At the HSE06@PBE level, a sheet of HSnPO3 (space group Cc) (2 layers) shows a theoretical smallest valence-to-conduction band gap at the same k-point of 4.983 eV.
According to HSE06@PBE, a slab cut parallel to the (110) plane of LiI (about 11 Å thick, with Cl for the outermost I) has an IP of 5.37 eV.
At the PBEsol+D3(BJ) level, corundum-type In2O3(0001) (9.6 Å film) shows an IP of 7.08 eV. When In2O3 (Ia-3) is measured, the ionisation energy is 8.15 eV.
At the optB88-vdW level, an Al-on-Sn substitution (site 1 of 2) in Sn2WMoS8 (space group Pmm2) (1 in 4) shows a near-Fermi-level density of states (DOS, window half-width ≈ 0.4 eV) of 0.378 states/eV per atom.
According to DFT-LDA, substitutional Ge (site 2 of 2) in Si-XII (1 in 32) (remark: doubtful: it includes the strain energy of another functional's geometry) has a substitution energy E_sub of 0.20 eV.
At the vdW-DF-cx level, KBi2 (space group Fd-3m) (remark: doubtful: the k-mesh, or the interpolation on it, may be too coarse) shows a near-Fermi-level density of states (DOS, window half-width ≈ 0.4 eV) of 0.293 states/eV per atom.
According to GGA-PBEsol, a neutral Sb-on-In antisite (next to 1 P and 3 Sb) in In4P2AsSb (space group R3m) (32-atom cell, from the pure elements) (remark: doubtful) has a formation enthalpy of 1.30 eV.
According to r²SCAN, AgCu(001) (space group P4/nmm) (21.5 Å film) has a surface energy σ of 1.03 J/m^2.